Simulation summary

* bare Ru(0001), reaction Si(nBu)(OH)3 → C4H11O3Si* + H* (by O-H scission; Si(nBu)(OH)3 = butyltrihydroxysilane), 1.01 nm² cell: r2SCAN+rVV10 transition-state Bader charge of the reacting O atom -1.40 e, transition-state Bader charge of the reacting H atom 0.18 e
* substrate-free HfO₂ film 8 cation layers thick, cut parallel to the (110) plane of the monoclinic P21/c crystal, with 4 adsorbed H₂O per face in a 38 Å² surface unit cell: r2SCAN+rVV10 (remark: not checked against measurements; some molecules are loosely bound and turn easily; sensitive to the arrangement of H) magnitude of the vacuum-level offset between the two faces 0.01 eV, ionisation energy change ΔIE from the bare film (bulk band-edge reference, two-face average) 0.49 eV
* β-gallium oxide in C2/m, defect pair of a vacancy on the gallium sublattice and oxygen-site fluorine, charge 0, spin 1, on the Ga site with 4 O at a mean 1.84 Å and the O site with 3 Ga at a mean 1.91 Å, about C1 symmetry, nucleus: Ga with 4 O at 1.83 to 1.86 Å, 6.23 Å from the atom with the most spin: r2SCAN on HSE06 geometries ⁶⁹Ga quadrupolar coupling constant CQ -20.4 MHz, spin-up minus spin-down electron count in the atom's Voronoi cell -0.004 electrons
* InGaZnO₄ with an amorphous structure, O atom (bonded to 1 In, 1 Ga and 1 Zn; 2.78 Å from the defect) at interstitial H (charge +1; as a hydroxyl; nearest metals Zn at 2.5 Å, Zn at 2.5 Å, In at 2.6 Å, Zn at 2.7 Å and Ga at 3.1 Å): r2SCAN (remark: such values missed their lab check; a learned potential made the glass; includes a lasting rearrangement of the glass) ¹⁷O quadrupole coupling constant (C_Q) 4.78 MHz, quadrupolar asymmetry 0.35
* the Σ5 (310)[001] symmetric tilt grain boundary in fcc Cu, pulled along its normal at 0 K with the lateral lattice held, 40-site bicrystal 3.6 Å across at its narrowest with boundaries 12 Å apart, 450 eV cutoff, strain counted from the clean bicrystal's length, tension positive: r2SCAN (remark: not fully relaxed) normal stress at 16.5% strain 10.7 GPa, normal stress at 18% strain 11.9 GPa
* single gas-phase pair of neutral Ga and Hf atoms, lowest electronic state obtained, classical binary collision, repulsive part of the potential only, energy in the centre-of-mass frame: scalar-relativistic LDA (remark: not checked against measurements) σMT(E = 100 eV) 4.42 Å², σMT(E = 300 eV) 2.83 Å², σMT(E = 1000 eV) 1.62 Å², σMT(E = 3000 eV) 0.910 Å²
* thermal ALD of RhAl on Al/Rh-terminated RhAl(110) from Rh(acac)(CO)2, then AlCl3, then H2, doses: 10 Pa for 2 s then 100 Pa for 10 s then 100 Pa for 10 s, with 5 s purges, acac: acetylacetonate: a mean-field microkinetic model on r2SCAN+rVV10//rev-vdW-DF2 (worse than guessing on published processes) (remark: this model missed its lab check; the model has no sink for the precursor's carbon, so any that stays limits growth; saturation is unsure, as dense layers rebuild the surface; self-limited growth, off the film's composition, with solid Al2O3 favoured) net areal density of Al atoms added per cycle at 200 °C 0.10 atoms/nm², net areal density of Rh atoms added per cycle at 200 °C 0.59 atoms/nm², net areal density of Al atoms added per cycle at 300 °C 1.1 atoms/nm², net areal density of Rh atoms added per cycle at 300 °C 2.1 atoms/nm², net areal density of Al atoms added per cycle at 400 °C 1.4 atoms/nm², net areal density of Rh atoms added per cycle at 400 °C 5.0 atoms/nm²
* monoclinic ZrO2 in P21/c, interstitial Zn, in the lowest form on its migration path: PBEsol (remark: a rival form or path lies close; not checked against measurements) min eig(Pij), elastic dipole tensor, q = +2, EF − E_VBM = 0 (positive for expansion) -0.8 eV, intermediate principal double-force moment of the defect (elastic dipole, positive = expansive), charge +2, Fermi level at the top of the valence band 7.4 eV, most positive principal value of the elastic dipole tensor for charge state +2, Fermi level pinned at the VBM (positive for an expansive defect) 14.6 eV
* amorphous AlF₃ model, reaction Al(hfac)3* → Al vacancy + Al(hfac)3(g) at a top Al atom (originally bonded to 5 F), lateral cell area of 1.39 nm²: HSE06-D3(BJ)//r2SCAN+rVV10 (remark: not checked against measurements; a state may be metastable; crowded by its periodic images; one site of one small amorphous model) desorption energy of the etching product 2.24 eV
* zinc-blende gallium phosphide in F4̄3m, interstitial gallium, charge +2, spin 1/2, about Td symmetry, nucleus: Ga with 4 P at 2.41 Å and 6 Ga at 2.87 Å, part of the defect and with the most spin: r2SCAN on HSE06 geometries (remark: the isotropic part lacks core polarization; in a test radical the isotropic part was over 25% off the all-electron value) ⁶⁹Ga isotropic hyperfine coupling 4144 MHz, b(⁶⁹Ga) (axial hf term, A∥ = a + 2b) 0.00 MHz
* Ti(OH)₂ + F⁺ + 2e⁻ channel in the electron ionization of gas-phase TiF(OH)₂: CCSD(T)//ωB97X-D3(BJ) (remark: not checked against measurements) 0 K thermochemical limit for the reaction 23.80 eV
* an isolated pair of neutral Fe and Ge atoms, lowest electronic state found, relative to the separate atoms: scalar-relativistic Hartree-Fock (remark: not checked against measurements) pair interaction energy at an interatomic distance of 1.2 Å 42.41 eV, pair interaction energy at an interatomic distance of 1.3 Å 27.64 eV, pair interaction energy at an interatomic distance of 1.4 Å 18.40 eV, pair interaction energy at an interatomic distance of 1.5 Å 12.47 eV, pair interaction energy at an interatomic distance of 1.6 Å 8.267 eV, pair interaction energy at an interatomic distance of 1.8 Å 3.171 eV